DFT results

Crystal	Symmetry	Theory	Result
WTeO6	P2_1/c	a calculation of effective masses (r2SCAN on HSE06's structure, without spin-orbit coupling)	smallest principal effective mass of holes 2.27 m_e; highest hole effective mass in any crystal direction 3.06 m_e; separation ΔE between the top valence band and the next lower band at the hole band edge 0.01 eV; smallest splitting between the lowest and next conduction bands near the conduction band minimum 0.00 eV; closest approach in energy of the top valence band to the next lower band around the VBM 0.00 eV
Li2SrGeO4	I-42m	a calculation of effective masses (r2SCAN on HSE06's structure, without spin-orbit coupling)	smallest principal effective mass of holes 3.58 m_e; highest hole effective mass in any crystal direction 3.60 m_e; separation ΔE between the top valence band and the next lower band at the hole band edge 0.21 eV; smallest splitting between the lowest and next conduction bands near the conduction band minimum 1.88 eV; closest approach in energy of the top valence band to the next lower band around the VBM 0.10 eV
GaSnSbO6	P312	a calculation of effective masses (r2SCAN on HSE06's structure, without spin-orbit coupling)	smallest principal effective mass of holes 1.80 m_e; highest hole effective mass in any crystal direction 22.37 m_e; separation ΔE between the top valence band and the next lower band at the hole band edge 0.42 eV; smallest r²SCAN direct gap between the first and second conduction bands near the band edge 5.00 eV; closest approach in energy of the top valence band to the next lower band around the VBM 0.00 eV
Cd2Si2SbAs3	C2	a calculation of effective masses (r2SCAN on HSE06's structure, without spin-orbit coupling)	smallest principal effective mass of holes 0.13 m_e; highest hole effective mass in any crystal direction 0.63 m_e; separation ΔE between the top valence band and the next lower band at the hole band edge 0.25 eV; smallest splitting between the lowest and next conduction bands near the conduction band minimum 0.66 eV; closest approach in energy of the top valence band to the next lower band around the VBM 0.18 eV; magnitude of the exchange splitting of the conduction band edge 0.00 eV
RbHf2N3	I4/mmm	a calculation of effective masses (r2SCAN on HSE06's structure, without spin-orbit coupling)	smallest principal effective mass of holes 0.44 m_e; highest hole effective mass in any crystal direction 1.53 m_e; separation ΔE between the top valence band and the next lower band at the hole band edge 0.00 eV; smallest splitting between the lowest and next conduction bands near the conduction band minimum 2.11 eV; closest approach in energy of the top valence band to the next lower band around the VBM 0.00 eV
alpha-sodium antimony disulfide	-	DFT (r2SCAN)	smallest principal effective mass of holes 0.28 m_e; highest hole effective mass in any crystal direction 0.90 m_e; valence-band DOS effective mass 0.43 m_e; separation ΔE between the top valence band and the next lower band at the hole band edge 0.84 eV; closest approach in energy of the top valence band to the next lower band around the VBM 0.77 eV; energy separation between the VBM and the opposite-spin valence band edge 0.00 eV
Ruddlesden-Popper barium orthostannate	-	a calculation of effective masses (r2SCAN on HSE06's structure, without spin-orbit coupling)	smallest principal effective mass of holes 1.66 m_e; highest hole effective mass in any crystal direction 2.61 m_e; separation ΔE between the top valence band and the next lower band at the hole band edge 0.72 eV; smallest splitting between the lowest and next conduction bands near the conduction band minimum 1.06 eV; closest approach in energy of the top valence band to the next lower band around the VBM 0.15 eV
LiNbO3-type zinc metatitanate	-	a calculation of effective masses (r2SCAN on HSE06's structure, without spin-orbit coupling)	smallest principal effective mass of holes 2.218 m_e; highest hole effective mass in any crystal direction 4.275 m_e; separation ΔE between the top valence band and the next lower band at the hole band edge 0.00 eV